formula & space group & system & theory & result \\
\hline
TiPd$_{3}$Zn$_{2}$ intermetallic & P4/mmm, #123 & - & DFT (r2SCAN) & N(E) within ~0.4 eV of E$_{F}$ 0.412 states/eV per atom; electron spin polarization in an energy window around E$_{F}$ 20.11 %; maximum local spin moment 0.692 μ_B \\
tantalum germanide TaGe$_{2}$ & I4/mcm, #140 & - & DFT (r2SCAN) & N(E) within ~0.4 eV of E$_{F}$ 0.541 states/eV per atom; direction-averaged Drude plasma frequency 5.099 eV; in-plane Drude plasma frequency 4.780 eV; Drude plasma frequency for light polarized along c 5.682 eV; bulk resistivity × MFP, directional mean 11.19 10⁻¹⁶ Ω m²; basal-plane ρλ 12.13 10⁻¹⁶ Ω m² \\
Pt$_{5}$Pd intermetallic & P2/m, #10 & - & OFR2 & N(E) within ~0.4 eV of E$_{F}$ 1.505 states/eV per atom \\
CoIrMo$_{2}$Ru$_{2}$Si$_{6}$ & Fmm2, #42 & +1.2% shear deformation between [010] and [001] & DFT (r2SCAN) & N(E) within ~0.4 eV of E$_{F}$ 0.422 states/eV per atom; strain energy per atom 0.191 meV atom⁻¹; shear stress 0.345 GPa \\
Ag$_{2}$AuCa$_{3}$Pt$_{3}$Sr$_{3}$ & C2, #5 & +2.4% biaxial strain in (100), no Poisson relaxation & hybrid DFT (HSE06) & N(E) within ~0.4 eV of E$_{F}$ 0.346 states/eV per atom; strain energy per atom 10.05 meV atom⁻¹; average in-plane stress (tensile positive) 2.334 GPa \\
Y$_{2}$CoNiIn$_{4}$ intermetallic & Amm2, #38 & - & DFT (LDA) & N(E) within ~0.4 eV of E$_{F}$ 0.686 states/eV per atom \\
Cu$_{5}$Sn intermetallic & P2/m, #10 & - & DFT (r2SCAN) & N(E) within ~0.4 eV of E$_{F}$ 0.267 states/eV per atom \\
CNV$_{2}$ & P3m1, #156 & - & DFT-PBEsol & N(E) within ~0.4 eV of E$_{F}$ 0.665 states/eV per atom; shear modulus (VRH average) 194.4 GPa; E$_{Hill}$ 487.9 GPa; C$_{11}$ 582.8 GPa; C$_{12}$ 182.9 GPa; C$_{13}$ 226.3 GPa \\
hafnium titanium nitride HfTi$_{2}$N$_{2}$ & C2/m, #12 & - & WC & N(E) within ~0.4 eV of E$_{F}$ 0.395 states/eV per atom \\
GeP2 & Pa-3 & - & SCAN+rVV10 & N(E) within ~0.4 eV of E$_{F}$ 0.235 states/eV per atom \\
CaNi$_{2}$PtAl$_{2}$ intermetallic & Cmmm, #65 & - & GAM & N(E) within ~0.4 eV of E$_{F}$ 0.434 states/eV per atom; shear modulus (VRH average) 71.53 GPa; E$_{Hill}$ 176.7 GPa; maximum zone-centre vibrational frequency of the computational cell 388.9 cm^-1; alloy formation enthalpy from the P6/mmm parent compounds CaNi$_{3}$Al$_{2}$ and CaPt$_{3}$Al$_{2}$ -35.56 meV atom⁻¹; ν$_{H}$ 0.235 \\
B$_{2}$F$_{8}$Ta & C2/m, #12 & - & r²SCAN+D3(BJ) & N(E) within ~0.4 eV of E$_{F}$ 0.423 states/eV per atom \\
Ta2WB6 & R-3m & - & DFT-PBEsol & N(E) within ~0.4 eV of E$_{F}$ 0.369 states/eV per atom; shear modulus (VRH average) 185.0 GPa; E$_{Hill}$ 465.4 GPa; maximum zone-centre vibrational frequency of the computational cell 839.8 cm^-1; ν$_{H}$ 0.258; longitudinal acoustic velocity (polycrystalline average) 6.699 km/s \\
MnRu$_{3}$Sn$_{8}$ intermetallic & P422, #89 & - & MS2 & N(E) within ~0.4 eV of E$_{F}$ 0.526 states/eV per atom; electron spin polarization in an energy window around E$_{F}$ -22.18 %; maximum local spin moment 3.671 μ_B \\
La$_{6}$InAgZn$_{4}$ intermetallic & I4/mmm, #139 & ε_[001] = +2.4%, uniaxial & DFT-PBEsol & N(E) within ~0.4 eV of E$_{F}$ 0.962 states/eV per atom; strain energy per atom 1.362 meV atom⁻¹; uniaxial stress (tension positive) 0.702 GPa \\
hafnium vanadium indium carbide HfV$_{2}$InC & P4/mmm, #123 & - & DFT-PBEsol & N(E) within ~0.4 eV of E$_{F}$ 0.864 states/eV per atom; maximum zone-centre vibrational frequency of the computational cell 668.2 cm^-1 \\